Relaxed structures from a DFT study of Mg on Si's site next to Si on C's site in SiC (P63mc)

They can include metastable forms and reference structures, such as a clean host or a free molecule. Learned potentials proposed many of the starting structures, and made any amorphous part.

A periodic cell (C79MgSi80, charge -2), relaxed in HSE06:
160
Lattice="-6.1558 10.6622 0 7.6948 -2.6655 -10.0772 -12.3116 -5.3311 0" pbc="T T T"
Si 0 0.001 -10.075
Si -3.077 5.331 -8.368
C -6.151 -5.299 -8.186
C -3.113 -5.33 -8.188
C -7.696 -2.673 -8.187
C -4.613 -2.656 -8.193
C -1.541 -2.666 -8.188
C 1.503 -2.608 -8.189
C 4.66 -2.598 -8.186
C -9.2 -0.004 -8.186
C -6.162 -0.031 -8.188
C -3.074 0.002 -8.187
C 0.003 0.002 -8.186
C 3.074 0.003 -8.191
C -4.657 2.597 -8.194
C -1.503 2.609 -8.188
C -10.772 2.667 -8.185
C -7.704 2.66 -8.193
C 1.545 2.666 -8.188
C -6.237 5.33 -8.195
C 0.082 5.335 -8.183
Si -4.633 -6.217 -7.56
Si -3.082 -3.551 -7.561
Si 0.005 -3.56 -7.562
Si -6.146 -3.539 -7.555
Si -7.687 -0.902 -7.555
Si -4.609 -0.888 -7.559
Si -1.535 -0.887 -7.564
Si 1.521 -0.871 -7.558
Si 4.633 -0.856 -7.564
Si -6.172 1.742 -7.568
Si -9.234 1.774 -7.56
Si -3.077 1.787 -7.561
Si 0.009 1.754 -7.558
Si 3.075 1.772 -7.565
Si -7.735 4.444 -7.568
Si 1.581 4.447 -7.558
Si -0.001 7.109 -7.553
Si -4.782 4.348 -7.503
Si -1.375 4.355 -7.497
Si -3.075 7.293 -7.498
C -7.699 -6.211 -5.67
C -9.24 -3.559 -5.673
C -3.08 -3.552 -5.666
C -6.15 -3.546 -5.661
C -10.758 -0.89 -5.657
C -7.692 -0.893 -5.664
C -4.613 -0.888 -5.664
C -1.537 -0.888 -5.669
C 1.533 -0.883 -5.658
C -12.314 1.777 -5.651
C -9.236 1.775 -5.662
C -6.164 1.772 -5.675
C -3.078 1.792 -5.666
C 0.004 1.771 -5.657
C -10.78 4.442 -5.666
C -7.703 4.437 -5.675
C -6.145 7.101 -5.666
C -4.66 4.418 -5.615
C -1.493 4.422 -5.608
C -3.076 7.156 -5.611
Si -7.704 -2.674 -5.051
Si -1.527 -2.672 -5.055
Si -6.154 0.005 -5.051
Si -3.076 0.015 -5.054
Si -9.231 5.328 -5.053
Si -3.078 5.331 -5.087
Si -6.166 -5.329 -5.049
Si -4.613 -2.661 -5.01
Si -12.293 -0.001 -5.016
Si -9.226 -0.002 -5.032
Si -0.003 -0.001 -5.031
Si 3.073 -0.001 -5.039
Si -13.846 2.68 -5.018
Si -10.775 2.667 -5.035
Si -7.696 2.665 -5.041
Si -4.629 2.655 -5.022
Si -1.53 2.659 -5.017
Si 1.539 2.663 -5.037
Si -6.171 5.326 -5.022
Si -4.62 8.007 -5.018
C -7.723 -2.68 -3.185
C -6.156 0.023 -3.184
C -3.075 0.028 -3.184
C -7.693 2.666 -3.155
C -12.335 5.317 -3.183
C -9.213 5.32 -3.185
C -3.078 5.329 -3.169
C -7.669 7.986 -3.185
C -9.24 -5.334 -3.149
C -10.78 -2.667 -3.15
C -4.615 -2.664 -3.111
C -12.3 0.008 -3.133
C -9.229 0 -3.144
C -0.005 -0.002 -3.142
C -13.843 2.666 -3.137
C -10.768 2.67 -3.146
C -4.619 2.659 -3.138
C -1.539 2.664 -3.136
C -6.161 5.333 -3.137
C -4.618 7.999 -3.135
Si -10.778 -4.444 -2.514
Si -7.695 -4.443 -2.525
Si -12.315 -1.773 -2.514
Si -9.241 -1.781 -2.51
Si -6.23 -1.738 -2.545
Si -3.002 -1.733 -2.545
Si -13.855 0.885 -2.522
Si -10.764 0.896 -2.507
Si -7.688 0.893 -2.51
Si -4.616 0.88 -2.519
Si -1.541 0.893 -2.501
Si -15.386 3.551 -2.514
Si -12.311 3.553 -2.504
Si -9.226 3.558 -2.511
Si -6.157 3.554 -2.514
Si -3.081 3.556 -2.521
Si -10.774 6.139 -2.544
Si -7.7 6.225 -2.519
Si -4.614 6.217 -2.521
Si -6.154 8.882 -2.502
C -6.398 -1.646 -0.748
C -2.829 -1.634 -0.747
C -10.777 5.947 -0.747
C -10.774 -4.441 -0.622
C -12.322 -1.76 -0.624
C -9.288 -1.782 -0.621
C -13.862 0.871 -0.626
C -10.77 0.894 -0.618
C -7.705 0.921 -0.62
C -4.616 0.881 -0.626
C -1.517 0.937 -0.613
C -12.335 3.511 -0.617
C -9.208 3.532 -0.621
C -15.372 3.551 -0.622
C -6.154 3.557 -0.621
C -3.087 3.553 -0.625
C -13.852 6.218 -0.632
C -7.697 6.226 -0.626
C -4.612 6.218 -0.623
Mg -10.768 8.001 -0.611
C -6.103 8.881 -0.613
Si -10.799 -2.662 0
Si -13.848 -2.642 0.001
Si -7.715 -2.648 -0.021
Si -12.309 0.008 -0.004
Si -9.23 -0.001 -0.005
Si -6.179 -0.006 -0.016
Si -3.048 0.004 -0.013
Si 0 0 -0.001
Si -13.852 2.642 -0.001
Si -16.902 2.666 0.001
Si -10.766 2.673 -0.003
Si -4.621 2.654 -0.005
Si -15.384 5.333 -0.006
Si -12.303 5.306 -0.019
Si -9.247 5.317 -0.016
Si -6.162 5.337 -0.004
Si -3.084 5.321 0
Si -7.674 8.02 -0.012

A periodic cell (C79MgSi80, charge -1, net moment 1 μB), relaxed in HSE06:
160
Lattice="-6.1558 10.6622 0 7.6948 -2.6655 -10.0772 -12.3116 -5.3311 0" pbc="T T T"
Si -3.08 5.329 -8.347
C -6.149 -5.295 -8.186
C -3.115 -5.327 -8.187
C -7.694 -2.673 -8.186
C -4.613 -2.656 -8.189
C -1.544 -2.665 -8.187
C 1.497 -2.599 -8.192
C 4.665 -2.588 -8.19
C -9.197 -0.004 -8.188
C -6.161 -0.034 -8.187
C -3.075 -0.001 -8.187
C 0.001 0.001 -8.189
C 3.075 0.005 -8.191
C -4.662 2.586 -8.195
C -1.498 2.599 -8.191
C -10.771 2.669 -8.188
C -7.704 2.659 -8.191
C 1.548 2.665 -8.189
C -6.249 5.33 -8.195
C 0.094 5.335 -8.189
Si -4.634 -6.216 -7.558
Si -3.085 -3.55 -7.556
Si -0.004 -3.555 -7.56
Si -7.686 -0.904 -7.554
Si -4.61 -0.89 -7.554
Si -1.536 -0.887 -7.562
Si 1.52 -0.861 -7.557
Si 4.637 -0.844 -7.561
Si -6.181 1.732 -7.565
Si 0.017 1.748 -7.557
Si -9.235 1.773 -7.56
Si -3.077 1.777 -7.56
Si 3.079 1.774 -7.563
Si -7.747 4.442 -7.565
Si 1.592 4.444 -7.558
Si 0.006 7.113 -7.555
Si -6.145 -3.537 -7.55
Si -4.821 4.325 -7.524
Si -1.338 4.334 -7.521
Si -3.074 7.335 -7.523
C -7.697 -6.21 -5.668
C -9.237 -3.557 -5.67
C -3.081 -3.551 -5.656
C -6.149 -3.546 -5.651
C -10.759 -0.89 -5.66
C -7.693 -0.893 -5.662
C -4.613 -0.89 -5.655
C -1.536 -0.887 -5.666
C 1.536 -0.882 -5.659
C -12.312 1.777 -5.658
C -9.236 1.774 -5.663
C -6.164 1.771 -5.672
C -3.077 1.787 -5.667
C 0.005 1.772 -5.66
C -10.779 4.443 -5.664
C -7.704 4.438 -5.671
C -6.149 7.103 -5.667
C -4.649 4.424 -5.64
C -1.505 4.428 -5.637
C -3.076 7.143 -5.639
Si -3.078 5.331 -5.081
Si -6.162 -5.33 -5.043
Si -7.702 -2.67 -5.045
Si -4.613 -2.662 -4.999
Si -1.53 -2.669 -5.05
Si -12.294 0.002 -5.026
Si -9.227 -0.001 -5.033
Si -6.156 0.003 -5.045
Si -3.074 0.011 -5.049
Si -0.001 0 -5.031
Si 3.075 0.002 -5.037
Si -13.843 2.678 -5.028
Si -10.773 2.667 -5.036
Si -7.698 2.664 -5.042
Si -4.626 2.653 -5.03
Si -1.532 2.658 -5.027
Si 1.54 2.664 -5.038
Si -9.234 5.328 -5.047
Si -6.171 5.329 -5.029
Si -4.621 8.006 -5.027
C -10.781 -2.666 -3.151
C -7.721 -2.675 -3.172
C -6.159 0.021 -3.173
C -3.071 0.027 -3.174
C -7.693 2.666 -3.156
C -12.331 5.316 -3.171
C -9.217 5.319 -3.174
C -3.079 5.329 -3.174
C -7.668 7.99 -3.175
C -9.237 -5.333 -3.149
C -4.615 -2.663 -3.086
C -12.304 0.005 -3.143
C -9.232 0.001 -3.145
C -0.002 0 -3.144
C -13.847 2.663 -3.147
C -10.77 2.668 -3.148
C -4.619 2.661 -3.146
C -1.538 2.669 -3.146
C -6.159 5.332 -3.145
C -4.612 7.997 -3.145
Si -10.775 -4.442 -2.515
Si -7.697 -4.444 -2.52
Si -12.314 -1.772 -2.517
Si -9.247 -1.778 -2.511
Si -6.233 -1.736 -2.53
Si -2.997 -1.73 -2.532
Si -13.854 0.884 -2.525
Si -10.768 0.893 -2.511
Si -7.695 0.896 -2.512
Si -4.616 0.885 -2.518
Si -1.534 0.9 -2.507
Si -12.314 3.545 -2.509
Si -15.384 3.552 -2.516
Si -9.226 3.551 -2.513
Si -6.158 3.553 -2.517
Si -3.081 3.555 -2.525
Si -10.774 6.135 -2.53
Si -7.696 6.223 -2.518
Si -4.614 6.218 -2.524
Si -6.144 8.884 -2.508
C -6.379 -1.656 -0.701
C -2.846 -1.644 -0.702
C -10.777 5.969 -0.7
Mg -10.766 8.003 -0.671
C -10.772 -4.439 -0.622
C -12.321 -1.759 -0.626
C -9.288 -1.779 -0.623
C -13.862 0.871 -0.63
C -10.774 0.892 -0.621
C -7.71 0.92 -0.623
C -4.616 0.884 -0.625
C -1.513 0.939 -0.618
C -12.334 3.509 -0.621
C -9.212 3.529 -0.624
C -15.371 3.551 -0.624
C -6.155 3.556 -0.624
C -3.086 3.554 -0.628
C -13.852 6.218 -0.628
C -7.694 6.224 -0.625
C -4.611 6.218 -0.627
C -6.099 8.884 -0.619
Si -12.308 -5.328 -0.003
Si -10.8 -2.661 -0.001
Si -7.731 -2.65 -0.016
Si -13.847 -2.639 -0.001
Si -12.311 0.008 -0.003
Si -9.236 0 -0.005
Si -6.184 0.01 -0.014
Si -3.042 0.022 -0.012
Si -13.853 2.64 -0.002
Si -16.899 2.665 -0.002
Si -10.768 2.668 -0.004
Si -7.695 2.666 -0.001
Si -4.62 2.66 -0.006
Si -15.386 5.331 -0.005
Si -12.314 5.294 -0.016
Si -9.236 5.304 -0.013
Si -6.157 5.335 -0.005
Si -3.082 5.322 -0.001
Si -7.656 8.017 -0.012

A periodic cell (C79MgSi80), relaxed in HSE06:
160
Lattice="-6.1558 10.6622 0 7.6948 -2.6655 -10.0772 -12.3116 -5.3311 0" pbc="T T T"
Si -3.106 -5.326 -10.076
Si -3.09 5.322 -8.446
C -6.149 -5.295 -8.185
C -3.117 -5.327 -8.185
C -7.693 -2.674 -8.185
C -4.615 -2.657 -8.185
C -1.548 -2.665 -8.185
C 1.492 -2.593 -8.189
C 4.668 -2.582 -8.191
C -9.197 -0.005 -8.189
C -6.161 -0.037 -8.186
C -3.077 -0.004 -8.186
C 0 0 -8.189
C 3.076 0.007 -8.189
C -4.668 2.577 -8.189
C -1.495 2.591 -8.189
C -10.77 2.67 -8.189
C -7.706 2.657 -8.188
C 1.55 2.663 -8.188
C -6.259 5.33 -8.189
C 0.099 5.335 -8.19
Si -4.635 -6.215 -7.557
Si -3.088 -3.551 -7.551
Si -0.011 -3.552 -7.558
Si -7.686 -0.905 -7.553
Si -1.537 -0.888 -7.559
Si 1.521 -0.854 -7.553
Si 4.637 -0.838 -7.557
Si -6.188 1.725 -7.558
Si 0.024 1.745 -7.554
Si -9.236 1.771 -7.559
Si -3.078 1.769 -7.558
Si 3.082 1.776 -7.559
Si -4.832 4.318 -7.551
Si -1.334 4.33 -7.558
Si -7.757 4.438 -7.558
Si 1.597 4.44 -7.556
Si 0.011 7.115 -7.557
Si -3.075 7.34 -7.559
Si -6.145 -3.537 -7.546
Si -4.612 -0.893 -7.55
C -7.696 -6.21 -5.664
C -9.235 -3.556 -5.665
C -10.761 -0.892 -5.661
C -7.694 -0.893 -5.658
C -1.536 -0.887 -5.663
C 1.538 -0.882 -5.658
C -12.311 1.778 -5.664
C -9.237 1.773 -5.663
C -6.165 1.769 -5.666
C -3.078 1.783 -5.667
C 0.006 1.773 -5.66
C -10.78 4.442 -5.661
C -7.707 4.438 -5.666
C -4.638 4.43 -5.667
C -1.52 4.436 -5.672
C -6.152 7.105 -5.667
C -3.077 7.126 -5.673
C -3.082 -3.551 -5.646
C -6.15 -3.547 -5.642
C -4.614 -0.891 -5.645
Si -3.079 5.33 -5.086
Si -9.235 -5.328 -5.034
Si -6.16 -5.332 -5.038
Si -10.771 -2.667 -5.036
Si -7.702 -2.668 -5.039
Si -4.614 -2.662 -4.998
Si -1.531 -2.666 -5.047
Si -12.298 0.003 -5.039
Si -9.23 -0.001 -5.033
Si -6.159 0 -5.039
Si -3.072 0.009 -5.046
Si 0.001 0.001 -5.031
Si -13.844 2.673 -5.041
Si -10.773 2.665 -5.038
Si -7.701 2.662 -5.04
Si -4.624 2.653 -5.039
Si -1.534 2.659 -5.04
Si -9.237 5.326 -5.042
Si -6.17 5.331 -5.038
Si -4.62 8.004 -5.039
C -10.781 -2.666 -3.151
C -7.721 -2.672 -3.157
C -12.31 0.003 -3.154
C -6.163 0.019 -3.159
C -3.067 0.029 -3.164
C -13.852 2.659 -3.157
C -7.694 2.666 -3.155
C -4.62 2.664 -3.153
C -1.538 2.675 -3.156
C -12.328 5.313 -3.157
C -9.22 5.316 -3.16
C -6.156 5.33 -3.152
C -3.08 5.328 -3.183
C -7.665 7.992 -3.165
C -4.606 7.995 -3.155
C -9.235 -5.332 -3.147
C -4.613 -2.663 -3.069
C -9.235 0.001 -3.145
C 0.002 0.002 -3.144
C -10.772 2.664 -3.149
Si -10.772 -4.44 -2.514
Si -7.7 -4.446 -2.511
Si -12.315 -1.77 -2.52
Si -9.255 -1.776 -2.51
Si -6.242 -1.73 -2.524
Si -2.981 -1.721 -2.531
Si -13.856 0.881 -2.53
Si -10.773 0.89 -2.515
Si -7.703 0.9 -2.511
Si -4.616 0.891 -2.515
Si -1.527 0.908 -2.512
Si -12.318 3.535 -2.513
Si -9.228 3.542 -2.513
Si -15.382 3.552 -2.519
Si -6.158 3.553 -2.519
Si -3.08 3.557 -2.529
Si -10.774 6.124 -2.524
Si -7.691 6.22 -2.516
Si -4.612 6.217 -2.528
Si -6.133 8.887 -2.513
Mg -10.757 8.008 -0.822
C -9.017 9.01 -0.653
C -10.769 -4.438 -0.621
C -12.321 -1.759 -0.628
C -9.285 -1.777 -0.622
C -6.353 -1.67 -0.638
C -13.861 0.871 -0.633
C -10.777 0.89 -0.623
C -7.714 0.916 -0.624
C -4.616 0.886 -0.622
C -1.51 0.94 -0.623
C -12.332 3.509 -0.625
C -9.217 3.527 -0.626
C -15.37 3.551 -0.626
C -6.155 3.555 -0.626
C -3.085 3.555 -0.632
C -10.776 5.999 -0.635
C -13.851 6.218 -0.62
C -7.692 6.223 -0.623
C -4.61 6.217 -0.63
C -6.097 8.886 -0.624
Si -12.304 -5.326 -0.004
Si -7.747 -2.657 -0.001
Si -13.846 -2.636 -0.001
Si -12.313 0.006 -0.002
Si -9.242 0.001 -0.002
Si -6.187 0.03 -0.001
Si -3.038 0.041 -0.004
Si -13.854 2.638 -0.001
Si -16.897 2.663 -0.002
Si -10.771 2.662 -0.002
Si -7.695 2.666 0
Si -4.619 2.666 -0.004
Si -15.389 5.329 -0.002
Si -12.329 5.281 -0.001
Si -9.221 5.292 -0.001
Si -6.152 5.332 -0.004
Si -3.081 5.323 -0.002
Si -7.638 8.012 -0.004

A periodic cell (C79MgSi80, charge +1, net moment 1 μB), relaxed in HSE06:
160
Lattice="-6.1558 10.6622 0 7.6948 -2.6655 -10.0772 -12.3116 -5.3311 0" pbc="T T T"
Si 0.006 -5.331 -10.076
Si -9.245 0.049 -10.074
Si -6.158 0 -10.075
Si -3.076 -0.005 -10.07
Si 0.006 0.01 -10.075
Si -4.614 2.666 -10.072
Si -1.533 2.68 -10.071
Si 1.537 2.69 -10.072
Si 0.002 5.376 -10.07
C -6.199 -5.379 -8.251
C -3.048 -5.411 -8.245
C -4.619 -2.71 -8.192
C 1.542 -2.66 -8.195
C 4.589 -2.656 -8.198
C -7.764 -2.621 -8.225
C -1.48 -2.648 -8.222
C -6.155 -0.012 -8.187
C -3.078 -0.01 -8.185
C 0.003 0.012 -8.19
C 3.064 0.01 -8.192
C -9.258 0.063 -8.178
C -7.655 2.664 -8.187
C -4.604 2.663 -8.186
C -1.534 2.682 -8.186
C 1.528 2.696 -8.185
C -6.139 5.331 -8.184
C -3.075 5.336 -8.188
C 0.014 5.39 -8.177
Si -10.746 3.582 -8.061
Si 0.031 -3.563 -7.557
Si -6.28 -3.505 -7.648
Si -2.964 -3.517 -7.643
Si -7.713 -0.852 -7.553
Si -4.618 -0.905 -7.561
Si -1.529 -0.873 -7.563
Si 1.535 -0.885 -7.562
Si 4.601 -0.89 -7.562
Si -6.13 1.766 -7.553
Si -3.071 1.778 -7.559
Si -0.002 1.791 -7.561
Si 3.041 1.782 -7.564
Si -7.671 4.43 -7.552
Si -4.606 4.439 -7.554
Si -1.537 4.463 -7.553
Si -3.091 7.107 -7.556
Si -9.165 1.813 -7.455
Si 1.534 4.475 -7.545
Si -0.074 7.138 -7.462
Mg -4.628 -4.934 -6.874
C -7.704 -6.243 -5.661
C -9.234 -3.563 -5.675
C -6.145 -3.617 -5.705
C -3.089 -3.616 -5.702
C -10.772 -0.885 -5.658
C -7.69 -0.912 -5.664
C -4.622 -0.912 -5.675
C -1.547 -0.909 -5.676
C 1.534 -0.893 -5.672
C -6.147 1.761 -5.66
C -3.077 1.767 -5.67
C -0.002 1.775 -5.673
C -4.612 4.435 -5.66
C -1.541 4.444 -5.665
C -6.156 7.098 -5.666
C -3.086 7.105 -5.661
C -12.329 1.759 -5.601
C -9.208 1.751 -5.594
C -7.678 4.419 -5.65
C -10.768 4.367 -5.453
Si -7.691 -2.695 -5.051
Si -3.085 -0.013 -5.058
Si -0.005 -0.006 -5.057
Si 3.075 -0.011 -5.051
Si -1.542 2.666 -5.055
Si 1.537 2.665 -5.053
Si -4.618 -2.675 -5.045
Si -1.541 -2.687 -5.049
Si -9.226 -0.026 -5.014
Si -6.154 -0.014 -5.04
Si -10.768 2.626 -4.968
Si -7.671 2.65 -5.009
Si -4.612 2.658 -5.04
Si -6.146 5.323 -5.031
Si -3.08 5.33 -5.037
Si -0.005 5.313 -5.016
Si -4.622 7.999 -5.038
Si -1.558 7.986 -5.012
Si -6.192 -5.411 -4.945
Si -9.193 5.254 -4.943
C -9.224 -5.339 -3.173
C -10.768 -2.659 -3.175
C -7.685 -2.682 -3.163
C -4.617 -2.683 -3.162
C -6.155 -0.01 -3.155
C -3.095 -0.011 -3.182
C -0.007 0.01 -3.175
C -4.62 2.665 -3.154
C -1.547 2.677 -3.177
C -3.083 5.341 -3.15
C -7.7 7.995 -3.158
C -12.312 -0.01 -3.135
C -9.227 -0.012 -3.135
C -10.769 2.631 -3.09
C -13.856 2.664 -3.131
C -7.685 2.666 -3.129
C -12.326 5.323 -3.092
C -9.211 5.329 -3.088
C -6.153 5.337 -3.143
C -4.624 8.009 -3.15
Si -10.755 -4.437 -2.578
Si -1.568 0.899 -2.582
Si -7.705 -4.446 -2.501
Si -12.313 -1.789 -2.532
Si -9.224 -1.787 -2.53
Si -6.154 -1.785 -2.524
Si -3.082 -1.778 -2.53
Si -13.852 0.884 -2.516
Si -10.77 0.865 -2.493
Si -7.686 0.885 -2.518
Si -4.62 0.888 -2.529
Si -12.311 3.535 -2.487
Si -9.229 3.539 -2.486
Si -15.394 3.558 -2.516
Si -6.15 3.561 -2.509
Si -3.085 3.561 -2.534
Si -10.771 6.212 -2.5
Si -7.68 6.231 -2.491
Si -4.622 6.236 -2.52
Si -6.162 8.905 -2.53
C -10.723 -4.42 -0.718
C -1.597 0.921 -0.723
C -12.311 -1.792 -0.639
C -9.217 -1.773 -0.639
C -6.153 -1.777 -0.629
C -13.851 0.888 -0.62
C -10.77 0.875 -0.605
C -7.683 0.899 -0.63
C -4.623 0.898 -0.632
C -12.311 3.549 -0.603
C -15.388 3.563 -0.621
C -9.231 3.559 -0.602
C -6.156 3.575 -0.617
C -3.095 3.579 -0.643
C -13.849 6.222 -0.612
C -10.771 6.224 -0.614
C -7.688 6.254 -0.602
C -4.633 6.262 -0.625
C -9.24 8.895 -0.633
C -6.163 8.948 -0.613
Si -0.009 0.132 -0.147
Si -10.755 -2.675 -0.044
Si -12.313 -0.019 -0.018
Si -9.211 0.002 -0.033
Si -6.152 0.002 -0.008
Si -3.085 0.01 -0.024
Si -4.621 2.677 -0.006
Si -1.562 2.668 -0.045
Si -15.387 5.337 -0.009
Si -3.103 5.355 -0.038
Si -10.772 8.002 0

A periodic cell (C79MgSi80, charge +3, net moment 1 μB), relaxed in HSE06:
160
Lattice="-6.1558 10.6622 0 7.6948 -2.6655 -10.0772 -12.3116 -5.3311 0" pbc="T T T"
Si -4.617 -7.996 -10.075
Si -3.095 -5.327 -10.075
Si -7.69 -2.669 -10.071
Si -4.62 -2.662 -10.072
Si -1.547 -2.659 -10.072
Si -3.08 0.005 -10.07
Si 6.15 -0.001 -10.07
Mg -3.059 4.543 -8.876
C -6.175 -5.343 -8.181
C -3.119 -5.317 -8.184
C -7.691 -2.668 -8.181
C -4.625 -2.656 -8.18
C 1.534 -2.708 -8.201
C 4.608 -2.725 -8.197
C -1.558 -2.648 -8.182
C -9.193 0.006 -8.193
C -6.139 0.017 -8.188
C -3.08 0.031 -8.181
C 0.001 -0.004 -8.192
C 3.073 -0.021 -8.194
C -10.766 2.671 -8.188
C -7.7 2.678 -8.195
C -4.599 2.738 -8.205
C -1.542 2.712 -8.201
C 1.55 2.664 -8.191
C 0.111 5.349 -8.195
C -6.263 5.36 -8.201
Si -4.636 -6.22 -7.558
Si -6.159 -3.557 -7.554
Si -3.097 -3.543 -7.554
Si -0.034 -3.538 -7.556
Si -7.675 -0.886 -7.56
Si -4.614 -0.881 -7.554
Si -1.544 -0.874 -7.558
Si 1.541 -0.902 -7.558
Si 4.602 -0.91 -7.56
Si -9.229 1.777 -7.557
Si -6.17 1.79 -7.563
Si 0.025 1.769 -7.556
Si 3.084 1.762 -7.563
Si -7.768 4.447 -7.558
Si 1.618 4.437 -7.551
Si -3.076 1.796 -7.535
Si -3.092 7.094 -7.522
Si 0.029 7.112 -7.547
Si -4.908 4.446 -7.39
Si -1.229 4.412 -7.379
C -7.705 -6.238 -5.671
C -9.242 -3.567 -5.673
C -10.759 -0.889 -5.658
C -7.692 -0.887 -5.668
C -1.54 -0.881 -5.668
C 1.536 -0.904 -5.669
C -12.304 1.77 -5.657
C -9.23 1.779 -5.663
C -6.153 1.791 -5.675
C -3.078 1.8 -5.657
C -0.001 1.775 -5.668
C -10.779 4.44 -5.663
C -7.702 4.447 -5.665
C -6.159 7.103 -5.667
C -3.079 7.083 -5.66
C -6.156 -3.554 -5.642
C -3.087 -3.547 -5.641
C -4.616 -0.883 -5.644
C -4.649 4.443 -5.585
C -1.5 4.437 -5.577
Si -6.17 -5.347 -5.063
Si -7.716 -2.668 -5.068
Si -1.531 -2.659 -5.062
Si -6.164 0.015 -5.063
Si -3.07 0.016 -5.056
Si -9.24 5.325 -5.057
Si -4.623 -2.658 -5.049
Si -12.269 0.014 -4.986
Si -9.226 0.005 -5.036
Si 0.004 -0.004 -5.042
Si 3.071 -0.011 -5.046
Si -1.525 2.647 -5.002
Si -13.843 2.654 -5.037
Si -10.767 2.665 -5.038
Si -7.699 2.67 -5.041
Si -4.625 2.653 -5.008
Si 1.541 2.663 -5.039
Si -6.191 5.348 -4.996
Si -3.074 5.325 -5.015
Si -4.623 7.989 -5.038
C -9.241 -5.336 -3.158
C -10.785 -2.666 -3.152
C -7.739 -2.673 -3.182
C -6.167 0.034 -3.177
C -3.067 0.033 -3.172
C 0.003 0 -3.153
C -13.854 2.655 -3.152
C -7.693 2.671 -3.152
C -12.338 5.313 -3.171
C -9.217 5.319 -3.166
C -7.657 7.99 -3.178
C -4.606 7.989 -3.154
C -12.3 0.006 -3.119
C -9.236 0.006 -3.146
C -10.771 2.667 -3.147
C -4.618 2.662 -3.135
C -1.537 2.665 -3.13
C -6.16 5.334 -3.129
C -3.076 5.323 -3.14
C -4.621 -2.653 -3.029
Si -6.298 -1.704 -2.604
Si -2.943 -1.705 -2.598
Si -10.779 6.102 -2.605
Si -10.775 -4.44 -2.52
Si -7.718 -4.446 -2.539
Si -12.312 -1.774 -2.505
Si -9.267 -1.768 -2.522
Si -13.85 0.884 -2.507
Si -10.769 0.895 -2.501
Si -7.71 0.905 -2.518
Si -4.618 0.894 -2.518
Si -1.521 0.901 -2.508
Si -12.32 3.532 -2.527
Si -9.23 3.538 -2.524
Si -15.386 3.551 -2.522
Si -6.157 3.553 -2.509
Si -3.077 3.551 -2.504
Si -7.685 6.222 -2.522
Si -4.61 6.218 -2.51
Si -6.124 8.891 -2.523
Si -4.622 -2.604 -1.049
C -6.199 -1.766 -0.683
C -10.773 6.21 -0.684
C -9.198 8.889 -0.677
C -10.78 -4.437 -0.625
C -12.32 -1.774 -0.615
C -9.248 -1.771 -0.627
C -13.851 0.891 -0.616
C -10.774 0.899 -0.61
C -7.695 0.885 -0.622
C -4.618 0.875 -0.628
C -1.544 0.881 -0.616
C -15.386 3.558 -0.629
C -12.312 3.557 -0.627
C -9.231 3.551 -0.625
C -6.154 3.55 -0.621
C -3.081 3.55 -0.616
C -13.868 6.226 -0.642
C -7.681 6.222 -0.631
C -4.609 6.22 -0.62
C -6.147 8.885 -0.629
Si -7.73 -2.672 -0.016
Si -6.154 0.004 -0.009
Si -3.084 -0.001 -0.005
Si -16.915 2.664 -0.002
Si -13.856 2.664 0
Si -7.686 2.66 0.001
Si -4.616 2.661 -0.001
Si -15.409 5.33 -0.007
Si -12.364 5.319 -0.044
Si -9.181 5.31 -0.039
Si -6.135 5.325 -0.001
Si -7.662 7.986 -0.008
